First-principles data

Q: What does r²SCAN give for an O atom (bonded to 2 In and 1 Ga; 3.07 Å from the defect) at interstitial H (charge -1; as H on metal; nearest metals Ga at 1.7 Å, Zn at 1.9 Å, Ga at 2.4 Å, Ga at 2.6 Å and Ga at 3.2 Å) in InGaZnO4 (amorphous, quench rate = 3 K/ps) (remark: not checked against measurements; a learned potential made the glass; usually not the lowest form at this charge; without the cell's charged background, about 0.2 eV higher per unit of positive charge; with the core hole its sign may differ)?
A: The O 1s binding energy shift without final-state effects, relative to the O average in the defect-free film is -0.26 eV and the defect-induced initial-state shift in the O 1s binding energy of the same atom is -0.08 eV.